Simulation summary

With HSE06 ΔSCF on r2SCAN geometries, we obtain for a Zn atom (neighbours O at 1.96, 2.02 and 2.03 Å; H at 1.61 Å; nearest metal Zn at 2.65 Å; 1.61 Å from the defect) at an O vacancy holding one H (charge -1; as H on metal; the missing O was bonded to 2 In, 1 Ga and 1 Zn; nearest metals In at 1.3 Å, In at 2.1 Å, Ga at 2.3 Å, Zn at 2.7 Å and Ga at 3.4 Å) in InGaZnO₄ quenched into the amorphous state at 3 K ps⁻¹ (remark: not checked against measurements; a learned potential made the glass; metals trap two of the electrons, and in HSE06 such forms are almost never as stable as charge +1; without the cell's charged background, about 0.2 eV higher per unit of positive charge) a Zn 2p chemical shift in binding energy, referenced to the average of all Zn sites in the defect-free film of 0.24 eV. With HSE06 ΔSCF on r2SCAN geometries, we obtain for a Zn atom (neighbours O at 1.91, 1.92, 1.94 and 2.04 Å; nearest metal Zn at 2.86 Å; 2.08 Å from the defect) at an O vacancy (charge +2; the missing O was bonded to 3 In and 1 Zn; nearest metals Zn at 2.1 Å, In at 2.2 Å, In at 2.8 Å, In at 2.9 Å and Ga at 3.1 Å) in amorphous In-Ga-Zn-O (In:Ga:Zn = 2:1:1) (remark: not checked against measurements; a learned potential made the glass; includes a lasting rearrangement of the glass; without the cell's charged background, about 0.2 eV higher per unit of positive charge) a Zn 2p chemical shift in binding energy, referenced to the average of all Zn sites in the defect-free film of 0.47 eV. Calculations on a Zn atom (neighbours O at 1.94, 1.98 and 2.01 Å; H at 1.64 Å; nearest metal Zn at 2.90 Å; 1.64 Å from the defect) at an O vacancy holding one H (charge +1; as H on metal; the missing O was bonded to 2 In and 1 Zn; nearest metals Zn at 1.8 Å, In at 2.1 Å, Zn at 2.7 Å, In at 2.7 Å and Zn at 2.9 Å) in amorphous indium-zinc oxide (1:3 In:Zn) with HSE06 ΔSCF on r2SCAN geometries (remark: not checked against measurements; a learned potential made the glass; includes a lasting rearrangement of the glass; without the cell's charged background, about 0.2 eV higher per unit of positive charge) yield a Zn 2p chemical shift in binding energy, referenced to the average of all Zn sites in the defect-free film of 0.16 eV.